YPt2Ge2 in Cmme, Pb substituting for Ge (4-fold site), 1 in 12 by BEEF-vdW (remark: doubtful: it includes the strain energy of another functional's geometry) => substitution energy 1.22 eV
MgLaNi2As2 in C2/m, In substituting for Mg, 1 in 4 by DFT (LDA) (remark: doubtful: it includes the strain energy of another functional's geometry) => substitution energy 1.09 eV
SrN<sub>6</sub> in Fddd, Si replacing N (3-fold site), 1 out of 36 by PBEsol+D3(BJ) (remark: doubtful: it includes the strain energy of another functional's geometry) => substitution energy 2.96 eV
Zr<sub>8</sub>N<sub>3</sub>O<sub>2</sub> in C2/m, Hf replacing Zr (next to 2 N and 2 O), 1 out of 16 by r2SCAN+SOC (remark: doubtful: it includes the strain energy of another functional's geometry) => substitution energy 0.17 eV
CuInSiO4 in Imma, Ga substituting for Si, 1 in 6 by r2SCAN+D3(BJ) (remark: doubtful: it includes the strain energy of another functional's geometry) => substitution energy 2.48 eV
MgYAu<sub>2</sub> in P6<sub>3</sub>/mmc, Li replacing Mg, 1 out of 8 by DFT-PBEsol => substitution energy 0.26 eV
Zr<sub>2</sub>N<sub>2</sub>Se in P6<sub>3</sub>/mmc, P replacing N, 1 out of 16 by DFT (LDA) (remark: doubtful: it includes the strain energy of another functional's geometry) => substitution energy 4.40 eV
FePt<sub>5</sub> in C2/m, Al replacing Pt (site 2 of 3), 1 out of 40 by DFT-PBEsol => substitution energy -1.99 eV
GaBP2 in Pmc21, Hg substituting for Ga, 1 in 8 by DFT (LDA) (remark: doubtful: it includes the strain energy of another functional's geometry) => substitution energy 1.35 eV
Ba<sub>2</sub>IrAgN in P4/mmm, B replacing N, 1 out of 6 by DFT (LDA) (remark: doubtful: it includes the strain energy of another functional's geometry) => substitution energy 2.87 eV
Ba2Zn4In3Sn in P-4m2, Li substituting for Zn (site 2 of 3), 1 in 16 by WC (remark: doubtful: it includes the strain energy of another functional's geometry) => substitution energy -0.25 eV
In4P3Sb in P1, Ge substituting for Sb (site 1 of 2), 1 in 4 by hybrid DFT (HSE06) (remark: doubtful) => substitution energy 0.82 eV